{"formula": "elemental silicon", "sg": "Fd-3m", "case": "aluminum interstitial at the extrinsic Frank partial, Burgers vector 1/3⟨111⟩, line along ⟨110⟩, fault plane (111), core structure: 5/7 ring, with every atom fourfold, one defect per 15.4 Å of line", "xc": "HSE06 on r²SCAN geometries", "remark": "the same calculation in r2SCAN missed its lab check", "binding energy to the dislocation (positive if they attract, Fermi level 0.19 eV above the valence band) [eV]": 1.39, "binding energy to the dislocation (positive if they attract, Fermi level 0.8 eV above the valence band) [eV]": 1.95}
{"formula": "Ru_2 cluster adsorbed on Ti(0001)", "case": "lowest-energy 2D structure, lying flat", "xc": "PBEsol", "remark": "includes a change of the slab's own moment; the program warned about an electronic state; the slab's magnetism may be an artefact", "shortest Ru-Ru distance within the cluster [Å]": 2.90, "shortest distance to a surface Ti atom [Å]": 2.25, "net Hirshfeld spin moment on the cluster [μB]": 0.0, "adhesion energy against the free cluster frozen in this shape (positive if bound) [eV]": 13.66}
{"formula": "beta-carborundum", "case": "pair made of a vacancy on the carbon sublattice and a nitrogen-on-carbon substitution (V_C–N_C), 3C polytype, charge 0, spin 1/2, about Cs symmetry, nucleus: Si with 4 C at 1.88 to 1.89 Å, 3.06 Å from the atom with the most spin, mean of 2 alike", "xc": "HSE06", "net spin on the atom (in its Voronoi cell) [electrons]": 0.014, "net s spin on the atom (in its PAW sphere) [electrons]": 0.002, "net p spin on the atom (in its PAW sphere) [electrons]": 0.006, "net d spin on the atom (in its PAW sphere) [electrons]": 0.003}
{"formula": "hydroxylated α-cristobalite SiO2(101) (4.9 OH/nm², single silanols)", "case": "etch step (*O)3SnF + HF(g) + H2O(g) → (*O)2SnF2···*OH + H2O(g) (HF adding across the Sn-O back bond, with H2O as the proton's relay; Sn in place of the reacting Si atom), A_cell = 1.63 nm²", "xc": "rev-vdW-DF2//r²SCAN+rVV10", "remark": "not checked against measurements", "co-adsorption energy of both molecules before reaction (negative if bound) [eV]": -1.50, "reaction energy (from the separated reactants to the separated products) [eV]": -0.72, "reaction energy (from the separated reactants to the separated products, at the best site found) [eV]": -0.81, "reaction energy (from the separated reactants to the adsorbed products, before desorption) [eV]": -1.53, "desorption energy of the gaseous product [eV]": 0.81}
{"formula": "amorphous InGaZnO4", "case": "Ga atom (bonded to 4 O; 3.95 Å from the defect) at an O vacancy holding one H (charge +1; as H on metal; the missing O was bonded to 2 In, 1 Ga and 1 Zn; nearest metals Ga at 2.0 Å, In at 2.3 Å, Zn at 2.3 Å, In at 2.4 Å and Zn at 3.3 Å)", "xc": "r2SCAN", "remark": "not checked against measurements; a learned potential made the glass; without the cell's charged background, about 0.2 eV higher per unit of positive charge; with the core hole its sign may differ", "initial-state Ga 1s binding-energy shift (relative to its element's mean in the defect-free film) [eV]": 0.17, "initial-state Ga 1s binding-energy shift (relative to the same atom without the defect) [eV]": 0.10}
{"formula": "alpha-tellurium(IV) oxide", "sg": "P41212", "case": "germanium-on-tellurium substitution (Ge_Te)", "xc": "DD-RSH-CAM", "distance from the Ge atom to its nearest neighbour, O (charge 0) [Å]": 1.71, "displacement of the Ge atom from the lattice site (charge 0) [Å]": 0.52, "distance from the Ge atom to its nearest neighbour, O (charge -2) [Å]": 1.89, "displacement of the Ge atom from the lattice site (charge -2) [Å]": 0.02}
{"formula": "polar o-ZrO2 (Pca2_1) with a cation sublattice that is 12.5% Ta and 3.12% vacant, the vacancies compensating the Ta", "case": "cell and ions relaxed to zero stress, single Zr27Ta4O64 SQS cell", "xc": "r²SCAN+rVV10", "mean Born effective charge of Ta [e]": 6.44, "mean Born effective charge of Zr [e]": 5.39, "mean Born effective charge of O [e]": -2.67}
{"formula": "the aqueous oxidation of the Ge-Si bond of GeH(OH)2-SiH3 (a cluster model of SiGe) by H2O2", "case": "3 further explicit waters, etchant at 1 mol/L, multistep oxidation", "xc": "PBE0-D3(BJ)/SMD//B3LYP-D4", "remark": "this method missed its lab check; in ωB97M-V/SMD it lies below a neighboring minimum, so is no barrier from that side", "Gibbs energy of the first transition state relative to the separated reactants (Si-O forms and 2 H transfers, 25 °C) [kJ/mol]": 68.2}
{"formula": "Si2H6(a) → SiH3SiH2(a) + H(a) on the Si-terminated (110) face of Mo3Si", "xc": "harmonic transition-state theory on r²SCAN+rVV10//rev-vdW-DF2", "remark": "the same calculation in rev-vdW-DF2 missed its lab check on barriers; an adsorbate has partly split; the barrier may be too low, as DFT didn't follow the whole path", "log10 of the forward rate constant in s⁻¹ (200 °C)": 10.3, "log10 of the forward rate constant in s⁻¹ (300 °C)": 11.0, "log10 of the forward rate constant in s⁻¹ (400 °C)": 11.5, "log10 of the backward rate constant in s⁻¹ (300 °C, per site at unit coverages)": 7.2}
{"formula": "Cl_O in amorphous In-Ga-Zn-O (In:Ga:Zn = 1:3:6)", "case": "site-averaged", "xc": "HSE06", "remark": "a learned potential made the glass; not checked against measurements; some of its traps are shallow in r2SCAN, and may ionise in a larger cell", "transition level below conduction band (+1/-1) [eV]": -0.37}
{"formula": "SiH2N(C(CH3)(NCH(CH3)2))(CH(CH3)2)* → iPr-amd* + SiH2* on the Co/Si-terminated CoSi(100) surface", "case": "iPr-amd: N,N'-diisopropylacetamidinate", "xc": "rev-vdW-DF2", "remark": "this method missed its lab check", "activation barrier from the adsorbed reactant [eV]": 0.19}
{"formula": "Ge(100)-(2×1), with one OH and one H on each dimer, and every OH on the same side of the row", "case": "band of the Hf-N stretch of N bonded to two C and Hf (mixed with the rock of CH3 bonded to C; rock of CH3 bonded to N; the highest in wavenumber of 3 such; one mode per cell) at the reacting site after the step O-H* + Hf(NEtMe)4 → O-Hf(NEtMe)3* + HNEtMe, 1.3 nm² cell", "xc": "PBEsol", "remark": "the product may have lower forms", "harmonic wavenumber [cm-1]": 559}
{"formula": "gas-phase ligand exchange Pt(MeCp)(CH3)3 + AlCl3 → Pt(CH3)3Cl + Al(MeCp)Cl2", "xc": "ωB97M-V//ωB97X-D3(BJ)", "remark": "not checked against measurements", "reaction enthalpy at 298 K [kJ/mol]": 98.9, "Gibbs energy of reaction at 100 °C and 1 bar [kJ/mol]": 89.7, "Gibbs energy of reaction at 200 °C and 1 bar [kJ/mol]": 87.5, "Gibbs energy of reaction at 300 °C and 1 bar [kJ/mol]": 85.3, "Gibbs energy of reaction at 400 °C and 1 bar [kJ/mol]": 83.1}
{"formula": "indium monoarsenide", "case": "As vacancy, charge state +3, free-carrier scattering neglected", "xc": "HSE06 (partly with r²SCAN force constants) + T-matrix and Boltzmann transport", "remark": "the same calculation in r2SCAN missed its lab check on dopants that give free carriers; the defect's scattering is probably a little low; a lower structure may have been missed; this charge state may not be the stable one", "threshold defect concentration (lowering the lattice thermal conductivity at 300 K by 10%) [cm⁻³]": 2e+18, "threshold defect concentration (lowering the lattice thermal conductivity at 300 K by 50%) [cm⁻³]": 3.3e+19}
{"formula": "short-circuited CoAl/PbTiO3/CoAl (001) heterostructure with Co-terminated CoAl and with PbTiO3 in the tetragonal P4mm phase", "case": "17 cation-containing layers, TiO2 facing the electrodes, CoAl of CsCl type strained into registry with the film, atomically abrupt, monodomain", "xc": "r²SCAN+rVV10", "remark": "not checked against measurements; carriers spilled into the film in r2SCAN+rVV10, so barriers and fields reflect a pinned band edge, not the interface", "out-of-plane zero-field polarization of the structure in the film's middle [μC/cm²]": 74.3, "electric displacement field in the film's middle [μC/cm²]": 72.0}
{"formula": "wurtzite AlN with Sc on 33.3% of the cation sites", "case": "(0001) film at -3% biaxial strain, one quasi-random Al32Sc16N48 cell, single domain", "xc": "LDA", "remark": "not checked against measurements", "piezoelectric constant e33 [C/m²]": 1.68, "piezoelectric constant e31 [C/m²]": -0.82, "piezoelectric constant e15 [C/m²]": -0.49, "piezoelectric constant e31,f of a clamped film [C/m²]": -1.71}
{"formula": "aqueous species GaF5²⁻", "case": "trigonal-bipyramidal geometry, singlet state", "xc": "B3LYP-D4/C-PCM with no outer waters", "highest harmonic wavenumber [cm-1]": 516}
{"formula": "SiH2I2 on H-terminated Si0.5Ge0.5(100)-(2×1), with one H per dimer atom", "case": "molecularly adsorbed at 0.82 per nm²", "xc": "r²SCAN+rVV10", "remark": "not checked against measurements; one random arrangement of the alloy", "adsorption energy (negative if bound) [eV]": -0.40}
{"formula": "clean (100) surface of TiN", "case": "MoO2Cl2 adsorbed, in-plane cell area 1.16 nm²", "xc": "RPBE//r²SCAN+rVV10", "remark": "not checked against measurements", "molecular adsorption energy (negative if bound) [eV]": -2.44}
{"formula": "rutile tin(IV) oxide", "case": "silicon-on-tin substitution (Si_Sn)", "xc": "DD-RSH-CAM", "remark": "the carriers may be the host's own; a charge may not be stable; the host's gap may be too wide", "transition level above valence band (+2/+1) [eV]": 1.13, "transition level below conduction band (+2/+1) [eV]": 3.01}
{"formula": "the aqueous conversion of [VOCl2(H2O)3] (distorted octahedral, doublet) to [VOCl2(H2O)2] (square pyramidal, doublet)", "case": "balanced by liquid water", "xc": "r²SCAN-D4/SMD//B3LYP-D4 with no outer waters", "remark": "not checked against measurements", "standard Gibbs energy change at 25 °C [kJ/mol]": 0.6}
{"formula": "the reaction AlH(CH3)Cl* → Al(CH3)Cl* + H* on Al-terminated Al3Ta(110)", "xc": "harmonic transition-state theory on rev-vdW-DF2", "remark": "this method missed its lab check on barriers", "log10 of the forward rate constant in s⁻¹ (200 °C)": 7.0, "log10 of the forward rate constant in s⁻¹ (300 °C)": 8.2, "log10 of the forward rate constant in s⁻¹ (400 °C)": 9.1, "log10 of the reaction probability per collision from the gas (300 °C)": 0.0}
{"formula": "gaseous TiHCl3⁺", "case": "doublet, rearranged, cation of: trichlorohydridotitanium", "xc": "ωB97X-D3(BJ)", "zero-point energy [eV]": 0.315, "lowest harmonic wavenumber [cm-1]": 64, "highest harmonic wavenumber [cm-1]": 2900}
{"formula": "[Ni(C2H8N2)(H2O)4]2+ in water", "case": "octahedral, triplet, ligand bound by 2 amine N; ligand, in any protonation state: ethylenediamine", "xc": "B3LYP-D4/C-PCM with no outer waters", "bond length from Ni to the ligand's amine N [Å]": 2.084, "shortest bond length from Ni to water [Å]": 2.123, "longest bond length from Ni to water [Å]": 2.129}
{"formula": "SnF4(001)", "case": "reaction Sn* + 4 F* + H(Me2amd)(g) → Sn vacancy + SnF3(Me2amd)(g) + HF(g) (Me2amd = N,N'-dimethylacetamidinate) at a top Sn atom (originally bonded to 6 F), 1.65 nm² cell", "xc": "ωB97M-V//r²SCAN+rVV10", "remark": "r2SCAN+rVV10 missed its lab check on which materials etch", "overall reaction energy per atom removed [eV]": 3.65}
{"formula": "an O vacancy near the interface of orthorhombic Hf0.5Zr0.5O2(100) on amorphous SiO2", "case": "4.5 Å into the orthorhombic Hf0.5Zr0.5O2 from interface 2, at a site bonded to 1 Hf + 2 Zr", "xc": "HSE06", "remark": "one site in one model; this method missed its lab check", "transition level above valence band of orthorhombic Hf0.5Zr0.5O2 (+2/+1) [eV]": 3.67, "transition level below conduction band of orthorhombic Hf0.5Zr0.5O2 (+2/+1) [eV]": 1.90, "transition level above valence band of amorphous SiO2 (+2/+1) [eV]": 4.06, "transition level below conduction band of amorphous SiO2 (+2/+1) [eV]": 3.41, "transition level above valence band of orthorhombic Hf0.5Zr0.5O2 (+1/0) [eV]": 4.03, "transition level below conduction band of orthorhombic Hf0.5Zr0.5O2 (+1/0) [eV]": 1.54}
{"formula": "Cl at the Σ17 (410)[001] symmetric tilt grain boundary in fcc Cu", "case": "1.26 at/nm² of solute", "xc": "PBEsol", "remark": "the same calculation in r2SCAN missed its lab check", "segregation energy from its most stable site in bulk Cu (negative if bound) (most stable site) [eV]": -1.13}
{"formula": "gaseous NbF2Cl⁺", "case": "cation of: chlorodifluoroniobium", "xc": "ωB97M-V//ωB97X-D3(BJ)", "ground-state spin multiplicity": 2}
{"formula": "reaction of In(CH3)3 with HI to form In(CH3)2I and CH4 in the gas phase", "xc": "r²SCAN-D4//ωB97X-D3(BJ)", "remark": "the same calculation in ωB97M-V missed its lab check on activation energies", "activation enthalpy at 298 K (from separated reactants, singlet path) [kJ/mol]": -10.4}
{"formula": "formation of adsorbed atomic Al and adsorbed N(CH3)2 from Al(N(CH3)2)* on Mo(110)", "xc": "optB88-vdW//rev-vdW-DF2", "remark": "this method puts whole depositions too far uphill", "reaction energy (each species adsorbed separately) [eV]": -0.12}
{"formula": "H2PO4⁻ attack on a Si(OSiH3)F2-OSiH3 cluster representing SiO2 with Si–O bond rupture in aqueous medium", "case": "3 added explicit waters, c(etchant) = 1 mol/L, along the associative path", "xc": "ωB97M-V/SMD//B3LYP-D4", "remark": "this method missed its lab check; the change with temperature is unreliable", "Gibbs energy barrier at 80 °C (largest rise from the reactants or any minimum reached first) [kJ/mol]": 50.3, "log10 of the Eyring rate per bond in s⁻¹ (80 °C, 1 mol/L of etchant)": 5.4, "Gibbs energy barrier at 160 °C (largest rise from the reactants or any minimum reached first) [kJ/mol]": 67.4, "log10 of the Eyring rate per bond in s⁻¹ (160 °C, 1 mol/L of etchant)": 4.8}
{"formula": "wurtzite GaN co-doped with Mg (16.7% of cation sites) and Zr (16.7% of cation sites)", "case": "(0001) growth plane, -2% biaxial strain, disorder represented by a single quasi-random Ga32Mg8Zr8N48 supercell", "xc": "r2SCAN", "remark": "the same calculation in HSE06 missed its lab check", "theoretical band gap (counting any defect levels) [eV]": 2.17}